DFT results

reaction Ni(tmeda)* → Ni* + tmeda* on Al-terminated Ni2Al3(10-11), tmeda: tetramethylethylenediamine by rev-vdW-DF2 (remark: this method puts whole depositions too far uphill) → ΔE_rxn (species adsorbed separately) 0.19 eV